DFT results

DFT (PBEsol) gives BaLaPd2Ga2 (space group P-3m1) a near-Fermi-level density of states (DOS, window half-width ≈ 0.4 eV) of 0.778 states/eV per atom.

hybrid DFT (HSE06) predicts that ordered Sn₁.₅Si₁.₅N₄ (space group No. 6) has a calculated density of 4.963 g cm⁻³, an average nearest-neighbor distance of 1.808 Å, a cell parameter a of 8.184 Å, a unit-cell edge length b of 3.140 Å, a cell length c of 8.250 Å and a conventional unit cell angle β of 119.3 degrees.

PBEsol+DMFT gives a substitutional vanadium impurity at the Mn site in CoGaMnRh (space group No. 216) (substitution level 1/8) a largest screened d-shell local moment in the paramagnetic phase of 3.620 μ_B and a max. instantaneous d moment of 3.773 μ_B.

DFT (PBEsol) gives AlNbO4 (space group I41md) a reciprocal of the direction-averaged inverse hole effective mass of 1.779 m_0, a G_H of 109.3 GPa, an isotropic Young's modulus in the Voigt–Reuss–Hill (VRH) scheme of 281.2 GPa, an elastic constant C11 of 422.7 GPa and an elastic constant C12 of 47.83 GPa.

AM05 predicts that ordered TlBr₀.₈I₀.₂ (space group No. 12) has a formation energy per atom of -0.91 eV per atom.

DFT (r2SCAN) gives Cu₃Ga₂Y (space group No. 194) a cell parameter a of 4.096 Å, a cell length c of 13.24 Å, a calculated density of 7.232 g cm⁻³, an average nearest-neighbor distance of 2.531 Å and a closest atom–atom distance of 2.387 Å.

r²SCAN+D3(BJ) gives 1T-NbS₂ a near-Fermi-level density of states (DOS, window half-width ≈ 0.4 eV) of 0.512 states/eV per atom.

HISS predicts that CMgScY₂ (space group No. 123) has a near-Fermi-level density of states (DOS, window half-width ≈ 0.4 eV) of 0.577 states/eV per atom.

DFT (r2SCAN) gives AlFe₂Ge (space group No. 123) a cell parameter a of 3.991 Å and a cell length c of 2.855 Å.

DD-RSH-CAM predicts that a neutral Se antisite on the Ag site (Se_{Ag}) in AgCaLaSe₃ (space group No. 63) (36 atoms per supercell) (remark: doubtful: the cell's symmetry or starting geometry may have kept it from a lower structure) has a computed largest E_g near the Fermi energy of 1.429 eV.

hybrid DFT (HSE06) gives Sc5Co2In4 (space group Pbam) (remark: doubtful: it includes the strain energy of another functional's geometry) a formation energy per atom of -0.43 eV per atom.

WC predicts that Ca substituting for Sn in SnS2 (space group I41/amd) (1 in 8) (remark: doubtful: it includes the strain energy of another functional's geometry) has a substitution energy of -0.47 eV.